Calculated properties

DFT-r2SCAN gives GaLaCaGeTe2 (space group R-3m, #166) a magnetic moment of 0.00 μB/atom.
r2SCAN+rVV10 gives PdSbAs (space group P2_13, #198) a magnetic moment of 0.00 μB/atom.
DFT-r2SCAN predicts that LaCuO3 (space group R-3c) has a magnetic moment of 0.00 μB/atom.
DFT-r2SCAN predicts that WZnN2 (space group P6_3mc, #186) has a magnetic moment of 0.00 μB/atom.
r2SCAN+rVV10 predicts that Bi2OSe2 (space group P4/nmm, #129) has a magnetic moment of 0.00 μB/atom.
r2SCAN+rVV10 predicts that vanadium arsenide (VAs) (space group I4_1md, #109) (remark: the magnetic order is undecided) has a magnetic moment of 0.00 μB/atom.
r2SCANh predicts that Zn12Mg4AcNaN12 (space group P312, #149) has a magnetic moment of 0.00 μB/atom.
DFT-r2SCAN predicts that Co20CsAs6 (space group Cmmm, #65) (remark: the magnetic order is undecided) has a magnetic moment of 0.98 μB/atom.
DFT-r2SCAN predicts that EuSi62S (space group R3m, #160) (remark: the magnetic order is undecided) has a magnetic moment of 0.00 μB/atom.
r2SCAN+rVV10 gives InZn2S4 (space group R-3m, #166) a magnetic moment of 0.00 μB/atom.
r2SCAN+U gives CoVO4 (space group Cc) a magnetic moment of 0.00 μB/atom.
DFT-r2SCAN predicts that TiMg2B4F (space group R-3m, #166) has a magnetic moment of 0.00 μB/atom.